First-principles data

Compound; Method; Remark; Activation enthalpy at 298 K (one step) [kJ/mol]; Gibbs energy of activation at 298 K and 1 bar (one step) [kJ/mol]; Gibbs energy of activation at 500 K and 1 bar (one step) [kJ/mol]; Gibbs energy of activation at 700 K and 1 bar (one step) [kJ/mol]
gas-phase reaction Hf(NHiPr)(NMe2)3 → HfH(NMe2)3 + HN=CMe2; ωB97M-V//PBE0-D3(BJ); "not checked against measurements; the saddle lies below the separated products"; 143.1; 149; 151; 152